First-principles data

revTPSS gives ordered InAs₀.₇₅P₀.₂₅ in P4̄3m (remark: doubtful: it includes the strain energy of another functional's geometry) an enthalpy of mixing ΔH_mix from the F4̄3m end members InP and InAs of 4.123 meV/atom.